First-principles data

surface reaction cyclo[C(CHCH3)CHCHCHCH](ads) → cyclo[C(CCH3)CHCHCHCH](ads) + H(ads) on CoSi2(110) with mixed Co/Si termination by harmonic transition-state theory on optB88-vdW//rev-vdW-DF2 (remark: the same calculation in rev-vdW-DF2 missed its lab check on barriers; the surface itself rearranges) -> log10 of the backward rate constant in s⁻¹ (300 °C, per site at unit coverages) 3.1
reaction Ru(EtCp)2* + O* → Ru(cyclo[C(CHCH3)CHCHCHCH])(EtCp)* + OH* on Ru(10-11) by harmonic transition-state theory on r2SCAN+rVV10//rev-vdW-DF2 (remark: the same calculation in rev-vdW-DF2 missed its lab check on barriers; an adsorbate's ring lies on the surface, and has nearly left its metal; a lower path, on which other bonds change too, may exist; the barrier may be too low, as DFT didn't follow the whole path) -> log10 of the backward rate constant in s⁻¹ (300 °C, per site at unit coverages) -22.4
reaction Si3H8* → SiH3SiHSiH3* + H* on Co/Si-terminated CoSi(100) precovered with 1.9 (Cp) per nm², A = 1.56 nm² by harmonic transition-state theory on optB88-vdW//rev-vdW-DF2 (remark: the same calculation in rev-vdW-DF2 missed its lab check on clean surfaces' barriers) -> log10 of the backward rate constant in s⁻¹ (300 °C, per site at unit coverages) 6.4, log10 of the reaction probability per collision from the gas (300 °C, if the layer doesn't block it) 0.0
reaction H2* → 2 H* on Ru/Si-terminated CsCl-type RuSi(110) precovered with 8.2 Cl per nm², A = 0.97 nm² by harmonic transition-state theory on rev-vdW-DF2 (remark: this method missed its lab check on clean surfaces' barriers; the surface itself rearranges; the layer rearranges into a lower form than its reference; the layer has a lower arrangement that the search missed; the search may have missed a lower arrangement of the layer) -> log10 of the backward rate constant in s⁻¹ (300 °C, per site at unit coverages) 9.9
the reaction O2* → 2 O* on Ir(211) precovered with 1.6 acac per nm², 1.82 nm² cell, acac: acetylacetonate by harmonic transition-state theory on RPBE//rev-vdW-DF2 (remark: the layer has a lower arrangement that the search missed; the search may have missed a lower arrangement of the layer; no saddle was found on the path; may be too fast, as any rise to the separated fragments isn't counted) -> log10 of the backward rate constant in s⁻¹ (300 °C, per site at unit coverages) -7.8
dissociation step *CCCCC → *CCCC + *C on the (110) facet of CoAl terminated by both Al and Co by harmonic transition-state theory on rev-vdW-DF2 (remark: this method missed its lab check on barriers) -> log10 of the backward rate constant in s⁻¹ (300 °C, per site at unit coverages) -2.2
the reaction SiH3CH3* → SiH2CH3* + H* on Ni/Si-terminated NiSi(111) precovered with 8.6 CO per nm², 1.16 nm² cell by harmonic transition-state theory on optB88-vdW//rev-vdW-DF2 (remark: the same calculation in rev-vdW-DF2 missed its lab check on clean surfaces' barriers; the surface itself rearranges; the layer rearranges into a higher form than its reference, and a lower one may exist) -> log10 of the backward rate constant in s⁻¹ (300 °C, per site at unit coverages) 2.1
CH3NCH2CH(CH3)O* → CH3CHCH2NCH3* + O* on Al/Cu-terminated θ-CuAl2(101) by harmonic transition-state theory on RPBE//rev-vdW-DF2 (remark: the surface itself rearranges) -> log10 of the backward rate constant in s⁻¹ (300 °C, per site at unit coverages) -0.4
the reaction Ni(dmap)2* → Ni(dmap)* + dmap* on Al-terminated NiAl(100), dmap: 1-dimethylamino-2-propoxide by harmonic transition-state theory on r2SCAN+rVV10//rev-vdW-DF2 (remark: the same calculation in rev-vdW-DF2 missed its lab check on barriers) -> log10 of the backward rate constant in s⁻¹ (300 °C, per site at unit coverages) 4.0, log10 of the reaction probability per collision from the gas (300 °C) 0.0
the reaction SiH2Cl2* → SiH2Cl* + Cl* on Si-terminated PtSi(011) (axes b < a < c) precovered with 17.7 Pt per nm², 1.58 nm² cell by harmonic transition-state theory on RPBE//rev-vdW-DF2 (remark: an adsorbed state may be short-lived; the path may rise further; only an estimate, as no saddle converged; further bonds break past the saddle) -> log10 of the backward rate constant in s⁻¹ (300 °C, per site at unit coverages) 5.3
the reaction Rh(Cp)* + O* → Rh(cyclo[CCHCHCHCH])* + OH* on Rh(111) by harmonic transition-state theory on RPBE//rev-vdW-DF2 (remark: an adsorbate's ring lies on the surface, and has nearly left its metal) -> log10 of the backward rate constant in s⁻¹ (300 °C, per site at unit coverages) 6.1
bond cleavage in SiI3N(CH3)2* yielding N(CH3)2* and SiI3* on a hexagonal MoSi2(10-11) surface terminated by Si atoms by harmonic transition-state theory on optB88-vdW//rev-vdW-DF2 (remark: the same calculation in rev-vdW-DF2 missed its lab check on barriers; the surface itself rearranges; an adsorbate has partly split) -> log10 of the backward rate constant in s⁻¹ (300 °C, per site at unit coverages) -6.7
SiBr2I* → SiBrI* + Br* on the Si/Ti-terminated C54-TiSi2(131) surface (lattice parameters a < b < c) by harmonic transition-state theory on rev-vdW-DF2 (remark: this method missed its lab check on barriers; a bond is so stretched that an adsorbate may be little more than its pieces) -> log10 of the backward rate constant in s⁻¹ (300 °C, per site at unit coverages) 1.1
elementary step Al(CH3CH(CH2)CH3)(C5H4Et)* -> Al(C5H4Et)* + CH3CH(CH2)CH3* over Al/Ru-terminated RuAl(110) by harmonic transition-state theory on rev-vdW-DF2 (remark: this method missed its lab check on barriers) -> log10 of the backward rate constant in s⁻¹ (300 °C, per site at unit coverages) 7.0
the reaction CH3CH2I* → CH3CHI* + H* on Mo(110) precovered with 2.3 acac per nm², 1.75 nm² cell, acac: acetylacetonate by harmonic transition-state theory on RPBE//rev-vdW-DF2 (remark: an adsorbed state may be short-lived; the layer has a lower arrangement that the search missed) -> log10 of the backward rate constant in s⁻¹ (300 °C, per site at unit coverages) 6.8
dissociation of adsorbed SiH3CH3 into adsorbed CH3 and SiH3 on Si-terminated NbSi2(10-12) with 16.3 preadsorbed F atoms per nm², A = 1.53 nm² by harmonic transition-state theory on rev-vdW-DF2 (remark: this method missed its lab check on clean surfaces' barriers; the surface itself rearranges; the layer rearranges into a higher form than its reference, and a lower one may exist; the layer has a lower arrangement that the search missed; may include a further rebuilding of the surface; a lower path, on which other bonds change too, may exist) -> log10 of the backward rate constant in s⁻¹ (300 °C, per site at unit coverages) -21.5
SiH2Cl2(ads) → SiHCl2(ads) + H(ads) on NiSi2(111) (Si termination, Ni precoverage 15.6 nm⁻²), A = 1.15 nm² by harmonic transition-state theory on optB88-vdW//rev-vdW-DF2 (remark: the same calculation in rev-vdW-DF2 missed its lab check on clean surfaces' barriers) -> log10 of the backward rate constant in s⁻¹ (300 °C, per site at unit coverages) 13.1, log10 of the reaction probability per collision from the gas (300 °C) 0.0
OH* dissociation to H* + O* on Si-terminated tetragonal WSi2(112) at a preadsorbed O density of 14.5 nm⁻², A = 1.24 nm² by harmonic transition-state theory on optB88-vdW//rev-vdW-DF2 (remark: the same calculation in rev-vdW-DF2 missed its lab check on clean surfaces' barriers; the surface itself rearranges; the layer rearranges into a lower form than its reference; the layer rearranges into a higher form than its reference, and a lower one may exist; the layer has a lower arrangement that the search missed; may include a further rebuilding of the surface) -> log10 of the backward rate constant in s⁻¹ (300 °C, per site at unit coverages) -4.6
the reaction SiI3N(C(CH3)(NCH3))(CH3)* → SiI2N(C(CH3)(NCH3))(CH3)* + I* on Sc/Si-terminated ScSi(010) (axes c < a < b) by harmonic transition-state theory on optB88-vdW//rev-vdW-DF2 (remark: the same calculation in rev-vdW-DF2 missed its lab check on barriers; it probably has a faster way to split; no saddle, as the path falls straight to the products; a reactant or product has no intact minimum; further bonds break past the saddle) -> log10 of the backward rate constant in s⁻¹ (300 °C, per site at unit coverages) -12.3
reaction MoO* → Mo* + O* on Si-terminated Mo3Si(110) precovered with 14.8 Si per nm², A = 1.35 nm² by harmonic transition-state theory on optB88-vdW//rev-vdW-DF2 (remark: the same calculation in rev-vdW-DF2 missed its lab check on clean surfaces' barriers; the surface itself rearranges; the layer has a lower arrangement that the search missed; the barrier may be too high, as the path starts above the reactants' lowest state; the saddle has no imaginary mode on a rigid slab; a lower path, on which other bonds change too, may exist) -> log10 of the backward rate constant in s⁻¹ (300 °C, per site at unit coverages) -0.7
the reaction Ti(NH2)(HI)I2* → Ti(NH2)I2* + HI* on N/Ti-terminated TiN(100) by harmonic transition-state theory on RPBE//rev-vdW-DF2 (remark: no saddle was found on the path) -> log10 of the backward rate constant in s⁻¹ (300 °C, per site at unit coverages) 12.1
Ta(NH)I3(a) + H(a) → Ta(NH)I2(a) + HI(a) on an ε-TaN(10-11) slab terminated by N atoms by harmonic transition-state theory on RPBE//rev-vdW-DF2 (remark: the barrier may be far too high, as the path may not begin at the reactant's lowest pose) -> log10 of the backward rate constant in s⁻¹ (300 °C, per site at unit coverages) -5.0
the reaction Al(Me-amd)I2* → Al(Me-amd)I* + I* on Al/Ir-terminated IrAl(110), Me-amd: N,N'-dimethylacetamidinate by harmonic transition-state theory on rev-vdW-DF2 (remark: this method missed its lab check on barriers; the barrier may be too low, as DFT didn't follow the whole path) -> log10 of the backward rate constant in s⁻¹ (300 °C, per site at unit coverages) 3.7, log10 of the reaction probability per collision from the gas (300 °C) 0.0
reaction Ti(N(CH3)2)2Cl2* → Ti(N(CH3)2)2Cl* + Cl* on Al-terminated Al3Ti(110) precovered with 8.6 C per nm², A = 1.4 nm² by harmonic transition-state theory on optB88-vdW//rev-vdW-DF2 (remark: the same calculation in rev-vdW-DF2 missed its lab check on clean surfaces' barriers; the surface itself rearranges; the layer rearranges into a higher form than its reference, and a lower one may exist; an adsorbed state may be short-lived; the layer rearranges into a lower form than its reference; the layer has a lower arrangement that the search missed; the barrier may be too high, as the path starts above the reactants' lowest state; counts from the reactant's rearranged layer; may include a further rebuilding of the surface; the barrier may be too low, as DFT didn't follow the whole path) -> log10 of the backward rate constant in s⁻¹ (300 °C, per site at unit coverages) 2.0
the reaction Rh(CH2CHCH2)* → Rh* + CH2CHCH2* on Al/Rh-terminated RhAl(110) precovered with 3.0 Cl per nm², 1.01 nm² cell by harmonic transition-state theory on optB88-vdW//rev-vdW-DF2 (remark: the same calculation in rev-vdW-DF2 missed its lab check on clean surfaces' barriers; DFT didn't follow the whole path) -> log10 of the backward rate constant in s⁻¹ (300 °C, per site at unit coverages) 6.1
reaction SiH4* + Cl* → SiH3* + HCl* on Si-terminated IrSi(011) (axes b < a < c) precovered with 8.9 Cl per nm², A = 1.57 nm² by harmonic transition-state theory on r2SCAN+rVV10//rev-vdW-DF2 (remark: the same calculation in rev-vdW-DF2 missed its lab check on clean surfaces' barriers; DFT didn't follow the whole path; may be too fast, as any rise to the separated fragments isn't counted) -> log10 of the backward rate constant in s⁻¹ (300 °C, per site at unit coverages) -2.4
reaction Pt(CH3)2(cod)* + O* → Pt(CH2)(CH3)(cod)* + OH* on Pt(111), cod: 1,5-cyclooctadiene by harmonic transition-state theory on rev-vdW-DF2 (remark: this method missed its lab check on barriers; an adsorbate's ring lies on the surface, and has nearly left its metal; a lower path, on which other bonds change too, may exist; a much lower path may exist) -> log10 of the backward rate constant in s⁻¹ (300 °C, per site at unit coverages) -0.5
CH2CH* dissociation to C2H2* + H* on the Ti5Si3(0001) surface exposing both Si and Ti by harmonic transition-state theory on r2SCAN+rVV10//rev-vdW-DF2 (remark: the same calculation in rev-vdW-DF2 missed its lab check on barriers; run without spin, with rev-vdW-DF2's change with spin added; the program warned about an electronic state; no saddle, as the path falls straight to the products) -> log10 of the backward rate constant in s⁻¹ (300 °C, per site at unit coverages) -4.7